Cu2ZnTiS2Se2 (space group Aem2) by DFT (r2SCAN) → DOS within ~0.4 eV of E_F 0.427 states/eV per atom, ΔE vs. Fmm2 order 69.61 meV atom⁻¹
Ti2SSe3 (space group P-1) by vdW-DF2 → DOS within ~0.4 eV of E_F 0.302 states/eV per atom
NiPd3Au3Al (space group C222) by DFT (r2SCAN) (remark: doubtful) → DOS within ~0.4 eV of E_F 0.464 states/eV per atom
BaAg2 (space group Cmmm, orthorhombic) by PBEsol+D3 → DOS within ~0.4 eV of E_F 0.441 states/eV per atom
Hf4GaS8 (space group F-43m, cubic) by optB86b-vdW → DOS within ~0.4 eV of E_F 0.403 states/eV per atom
LaTeO (space group Cmce, orthorhombic), +1% (001) biaxial strain by mBEEF → DOS within ~0.4 eV of E_F 0.182 states/eV per atom
Sr3Ca3Pb10 (space group C2), on the lattice of Sr3Ca3Sn10 by DFT (r2SCAN) → DOS within ~0.4 eV of E_F 0.420 states/eV per atom
TiAs4 (space group Cmmm, orthorhombic) by rVV10 → DOS within ~0.4 eV of E_F 0.528 states/eV per atom, G_VRH 39.11 GPa, VRH Young's modulus 98.77 GPa, ν_VRH 0.263
FeTi2S4 (space group Fd-3m, cubic) by DFT-PBEsol (remark: not the ground state) → DOS within ~0.4 eV of E_F 0.842 states/eV per atom, DOS spin polarization near E_F -57.78 %, largest on-site spin moment 2.429 μ_B
MoSn3S7Te (space group P3m1, trigonal) by TPSS → DOS within ~0.4 eV of E_F 0.397 states/eV per atom
MgScCuZn (space group F-43m, cubic) by hybrid DFT (HSE06) → DOS within ~0.4 eV of E_F 0.399 states/eV per atom
MnRh2Al4 (space group P4/mmm) by r2SCAN+rVV10 → DOS within ~0.4 eV of E_F 0.368 states/eV per atom, largest on-site spin moment 3.251 μ_B
Ru2Ir9Co (space group P4/mmm) by DFT (LDA) → DOS within ~0.4 eV of E_F 0.993 states/eV per atom
Co2Ru4Ni6Cu3 (space group C2/m, monoclinic), -2.25% [010] uniaxial strain, lateral dimensions fixed by DFT (r2SCAN) → DOS within ~0.4 eV of E_F 0.925 states/eV per atom, DOS spin polarization near E_F -29.21 %, largest on-site spin moment 1.633 μ_B
Hf3MnPd12 (space group P4/mmm, tetragonal) by hybrid DFT (HSE06) → DOS within ~0.4 eV of E_F 0.188 states/eV per atom, DOS spin polarization near E_F 1.78 %, largest on-site spin moment 4.569 μ_B
Ta2TiGe3C6 (space group P3m1, trigonal) by DFT-PBEsol → DOS within ~0.4 eV of E_F 0.301 states/eV per atom
Mo3NbSe8 (space group P-6m2, hexagonal) by r2SCAN+D3(BJ) → DOS within ~0.4 eV of E_F 0.220 states/eV per atom
nickelphosphide (Ni3P), +1.2% uniaxial strain parallel to [001] by MS2 → DOS within ~0.4 eV of E_F 0.633 states/eV per atom
MnAl (space group Imma, orthorhombic), without spin polarization by AM05 → DOS within ~0.4 eV of E_F 1.323 states/eV per atom
Hf2TaTiCr8 (space group P-4m2, tetragonal) by AM05 → DOS within ~0.4 eV of E_F 0.663 states/eV per atom
B2Al4N3As3 (space group P3m1) by DFT (r2SCAN) → DOS within ~0.4 eV of E_F 0.181 states/eV per atom
Mn3PtPdNi7 (space group Pmmm, orthorhombic), external pressure of 3 GPa by SOGGA → DOS within ~0.4 eV of E_F 1.094 states/eV per atom, DOS spin polarization near E_F 13.32 %, largest on-site spin moment 3.227 μ_B
tetragonal YSi2 by DFT (LDA) → DOS within ~0.4 eV of E_F 0.427 states/eV per atom
CrRh2S4 (space group Fd-3m) by SCAN+rVV10 (remark: doubtful: the average over energy may be far from the value at the Fermi level itself, and can even change the other way) → DOS within ~0.4 eV of E_F 0.580 states/eV per atom